an O vacancy with added 2 H near the interface of orthorhombic Hf0.5Zr0.5O2(100) on amorphous SiO2 (1.8 Å into the orthorhombic Hf0.5Zr0.5O2 from interface 1) was studied in HSE06 hybrid DFT (remark: one site in one model; not checked against measurements), where its binding energy (positive if bound) relative to 2 separate atoms of interstitial H 6.2 Å into the orthorhombic Hf0.5Zr0.5O2 (Fermi level at the CBM of orthorhombic Hf0.5Zr0.5O2) equals 0.33 eV.